Simulation summary

## gold tantalum telluride (Au2TaTe4) (I-42m)
r2SCAN+rVV10 results
D_calc: 8.31 g/cc
cohesive energy Ec: 3.86 eV per atom
DOS at EF: 0.72 per eV per atom